Zr2TiSe3Te3 (space group #156)
functional: rev-vdW-DF2
reflectivity R(λ = 589 nm): 42.18 %
index of refraction at 589 nm: 2.656
optical extinction coefficient at a wavelength of 589 nm: 2.238
index of refraction at 193 nm: 1.713
optical extinction coefficient at a wavelength of 193 nm: 1.724

RhSeSO8 (space group #8), at 2 GPa
functional: rev-vdW-DF2
reflectivity R(λ = 589 nm): 16.34 %
index of refraction at 589 nm: 2.327
optical extinction coefficient at a wavelength of 589 nm: 0.239
index of refraction at 193 nm: 1.514
optical extinction coefficient at a wavelength of 193 nm: 0.789

KWOsO6 (space group #149)
functional: DFT-PBEsol
reflectivity R(λ = 589 nm): 28.07 %
index of refraction at 589 nm: 3.149
optical extinction coefficient at a wavelength of 589 nm: 0.545
index of refraction at 193 nm: 2.222
optical extinction coefficient at a wavelength of 193 nm: 0.837

V4Mo3Ir (space group P4/mmm)
functional: OFR2
reflectivity R(λ = 589 nm): 63.59 %
index of refraction at 589 nm: 3.462
optical extinction coefficient at a wavelength of 589 nm: 4.258
index of refraction at 193 nm: 0.841
optical extinction coefficient at a wavelength of 193 nm: 2.788

SrP2PtO6 (space group R-3m)
functional: DFT-HSE06
reflectivity R(λ = 589 nm): 14.93 %
index of refraction at 589 nm: 2.259
optical extinction coefficient at a wavelength of 589 nm: 0.000
index of refraction at 193 nm: 2.307
optical extinction coefficient at a wavelength of 193 nm: 1.474

CsCd4Bi3 (space group P4/mmm), on the lattice of RbCd4Bi3
functional: DFT-PBEsol
reflectivity R(λ = 589 nm): 54.09 %
index of refraction at 589 nm: 3.787
optical extinction coefficient at a wavelength of 589 nm: 3.174
index of refraction at 193 nm: 0.538
optical extinction coefficient at a wavelength of 193 nm: 1.658

CaCu2VS4 (space group #121), at 3 GPa
functional: DFT-r2SCAN
reflectivity R(λ = 589 nm): 33.55 %
index of refraction at 589 nm: 3.474
optical extinction coefficient at a wavelength of 589 nm: 0.946
index of refraction at 193 nm: 1.674
optical extinction coefficient at a wavelength of 193 nm: 1.196

Pd5PbAs (space group #123), on the lattice of Pd5PbP
functional: DFT-PBEsol
reflectivity R(λ = 589 nm): 64.58 %
index of refraction at 589 nm: 2.780
optical extinction coefficient at a wavelength of 589 nm: 4.136
index of refraction at 193 nm: 1.496
optical extinction coefficient at a wavelength of 193 nm: 1.763

Ni7AuIn4 (space group #187)
functional: DFT-PBEsol
reflectivity R(λ = 589 nm): 46.50 %
index of refraction at 589 nm: 2.357
optical extinction coefficient at a wavelength of 589 nm: 2.521
index of refraction at 193 nm: 1.347
optical extinction coefficient at a wavelength of 193 nm: 2.187

Mg4RhPd2Ag (space group R-3m)
functional: DFT-PBEsol
reflectivity R(λ = 589 nm): 64.94 %
index of refraction at 589 nm: 1.641
optical extinction coefficient at a wavelength of 589 nm: 3.427
optical extinction coefficient at a wavelength of 193 nm: 1.243

TaNi6Cd (space group #123), -2% biaxial strain in the (001) plane
functional: BEEF-vdW
reflectivity R(λ = 589 nm): 61.36 %
index of refraction at 589 nm: 3.022
optical extinction coefficient at a wavelength of 589 nm: 3.887
index of refraction at 193 nm: 1.256
optical extinction coefficient at a wavelength of 193 nm: 1.904

Pb2SnZnSe4 (space group #123)
functional: DFT-PBEsol
reflectivity R(λ = 589 nm): 58.94 %
index of refraction at 589 nm: 4.887
optical extinction coefficient at a wavelength of 589 nm: 3.599
index of refraction at 193 nm: 1.090
optical extinction coefficient at a wavelength of 193 nm: 1.614

Ti4TaSi5 (space group #123), on the lattice of Ti4TaAl5
functional: DFT-PBEsol
reflectivity R(λ = 589 nm): 61.44 %
index of refraction at 589 nm: 2.283
optical extinction coefficient at a wavelength of 589 nm: 3.592
index of refraction at 193 nm: 1.308
optical extinction coefficient at a wavelength of 193 nm: 2.878

MnIr3O8 (space group #166)
functional: r2SCAN+rVV10
remark: doubtful
reflectivity R(λ = 589 nm): 18.41 %
index of refraction at 589 nm: 1.932
optical extinction coefficient at a wavelength of 589 nm: 0.935
index of refraction at 193 nm: 2.192
optical extinction coefficient at a wavelength of 193 nm: 1.490

TiAl3-type Pd3In (space group I4/mmm), +1.2% shear strain between [100] and [001]
functional: DFT-r2SCAN
reflectivity R(λ = 589 nm): 62.71 %
index of refraction at 589 nm: 2.405
optical extinction coefficient at a wavelength of 589 nm: 3.768
index of refraction at 193 nm: 1.343
optical extinction coefficient at a wavelength of 193 nm: 1.415

CeSF (space group P4/nmm)
functional: DFT-PBEsol
reflectivity R(λ = 589 nm): 22.50 %
index of refraction at 589 nm: 2.776
optical extinction coefficient at a wavelength of 589 nm: 0.265
index of refraction at 193 nm: 2.909
optical extinction coefficient at a wavelength of 193 nm: 1.646
observed: refractive index 2.03 (tetragonal, PbFCl type, least principal value, immersion)

CaCdCu4O6 (space group #25), -0.5% biaxial strain in the (001) plane
functional: DFT-r2SCAN
reflectivity R(λ = 589 nm): 18.00 %
index of refraction at 589 nm: 1.926
optical extinction coefficient at a wavelength of 589 nm: 0.913
index of refraction at 193 nm: 1.789
optical extinction coefficient at a wavelength of 193 nm: 0.948

V3B2 (space group #127), +1.6% biaxial strain in the (001) plane, other dimensions held
functional: DFT-PBEsol
remark: doubtful: two programs disagree under PBEsol
reflectivity R(λ = 589 nm): 48.89 %
optical extinction coefficient at a wavelength of 589 nm: 2.655
index of refraction at 193 nm: 1.423
optical extinction coefficient at a wavelength of 193 nm: 2.122

MgAl2O4 spinel (space group Fd-3m), +1.5% uniaxial strain along [111]
functional: r2SCAN+D3(BJ)
reflectivity R(λ = 589 nm): 6.537 %
index of refraction at 589 nm: 1.687
optical extinction coefficient at a wavelength of 589 nm: 0.000
index of refraction at 193 nm: 1.977
optical extinction coefficient at a wavelength of 193 nm: 0.127
observed: unstrained MgAl2O4 (spinel, Fd-3m): refractive index 1.72 (visible light)

SrPbHf2O6 (space group #44), +1.5% biaxial strain in the (100) plane, other dimensions held
functional: HSE06+BSE
reflectivity R(λ = 589 nm): 16.67 %
index of refraction at 589 nm: 2.380

Cu6CoNi (space group P-6m2)
functional: MGGAC
reflectivity R(λ = 589 nm): 64.11 %
index of refraction at 589 nm: 2.203
optical extinction coefficient at a wavelength of 589 nm: 3.781
index of refraction at 193 nm: 0.989
optical extinction coefficient at a wavelength of 193 nm: 1.761

Sn3S2SeTe3 (space group #146)
functional: r2SCAN+D3(BJ)
reflectivity R(λ = 589 nm): 36.45 %
index of refraction at 589 nm: 3.363
optical extinction coefficient at a wavelength of 589 nm: 1.460
index of refraction at 193 nm: 1.246
optical extinction coefficient at a wavelength of 193 nm: 2.407

strontium stannate (space group #127), on the lattice of CaSnO3
functional: HSE06+BSE
reflectivity R(λ = 589 nm): 11.17 %
index of refraction at 589 nm: 2.004

In5BAs6 (space group #6), +2% biaxial strain in the (001) plane
functional: DFT-PBEsol
reflectivity R(λ = 589 nm): 40.59 %
index of refraction at 589 nm: 3.937
optical extinction coefficient at a wavelength of 589 nm: 1.461
index of refraction at 193 nm: 0.974
optical extinction coefficient at a wavelength of 193 nm: 2.316